Computed values

rev-vdW-DF2//r2SCAN+rVV10 gives the reaction O(g) → O(surface) on O-covered Cu(111) at a coverage of 6.1 O atoms/nm², starting from the clean surface (surface unit cell of 0.66 nm²) (remark: r2SCAN+rVV10 missed its lab check) a mean energy of reaction for building up this coverage from zero of -4.64 eV.

PBEsol on rescaled r2SCAN geometries predicts that the O-O pair (O off-centre on a vacant Ir site) in Ir (Fm-3m) (108-site supercell, 3.05 Å apart, on lattice sites 3.85 Å apart, sharing no host neighbours, each O beside 3 Ir) (remark: the same calculation in r2SCAN missed its lab check on indium's pairs in Cu and Ag; may include binding to the vacancy beside O; the interaction reaches far, so further shells and periodic images may matter) has a binding energy (positive for attraction) of 0.280 eV.

rev-vdW-DF2 predicts that the band of the antisymmetric deformation of CH3 bonded to C (4 modes per cell) at the reacting site after the step O-H* + Hf(MeCp)2Me(OMe) → O-Hf(MeCp)2(OMe)* + CH4 on SiO2(101) (α-cristobalite, 4.9 single silanols/nm²) (1.6 nm² supercell) (remark: such values missed their lab check in r2SCAN+rVV10; the product may have lower forms) has an intensity-weighted band center in the harmonic approximation of 1433 cm⁻¹.

PBEsol at r2SCAN's lattice predicts that Al on Hf's site next to Si on Hf's site in monoclinic HfO2 (P21/c) (charge -1, C1 symmetry) has an average Si–O bond length over 4 bonds to the defect Si of 1.674 Å.

DD-PBE0 gives Cl on O's site in amorphous In-Zn oxide (In:Zn = 1:3) (remark: a learned potential made the glass; not checked against measurements; some sites trap no further electrons; some of its traps are shallow in r2SCAN, and may ionise in a larger cell) a transition energy E(+1/-1), standard deviation over sites of 0.41 eV.

r²SCAN predicts that Zr at the coincidence interface of Cu(111) with cubic (3C) SiC(111) terminated by Si (preferred site, area per solute 0.72 nm², surface cell ratio 13:9, relative rotation 13.9°, residual SiC strain -1.4% / -1.4%) (remark: an idealized interface, with no sites tried inside the SiC) has a shortest Zr–Cu interatomic distance involving the solute of 2.59 Å, a shortest Zr–C interatomic distance involving the solute of 2.60 Å, a shortest Zr–Si interatomic distance involving the solute of 2.73 Å, a q_Bader of the Zr solute of 1.52 e, a Hirshfeld magnetic moment on the Zr solute atom of 0.00 μ_B and a V_Voronoi of the Zr solute of 13.5 Å3.

r2SCAN+rVV10 predicts that a free-standing (11-20) film of 10 cation layers cut from wurtzite (P63mc) ZnO (with 4 H2O taken up on each face per 29 Å² cell) (remark: not checked against measurements; some molecules are loosely bound and turn easily; sensitive to the arrangement of H) has an absolute value of the vacuum-level discontinuity across the film of 0.00 eV and a ΔIP vs. bare film (bulk VBM reference, mean of both surfaces) of 0.14 eV.

HSE06 (partly with r2SCAN force constants) + T-matrix and Boltzmann transport gives a Nb_Zn center in ZnInGaO4 (No. 160) (modeled as ordered, 1 x 10^20 defects per cm^3 of charge +3, ignoring phonon scattering by free carriers, mean over all directions) (remark: the same calculation in r2SCAN missed its lab check on dopants that give free carriers; the defect's scattering is probably a little low; the real, disordered material conducts heat much less well) a lattice contribution to the thermal conductivity at 200 K of 27.3 W/m·K, a lattice contribution to the thermal conductivity at 400 K of 13.4 W/m·K and a lattice contribution to the thermal conductivity at 600 K of 9.08 W/m·K.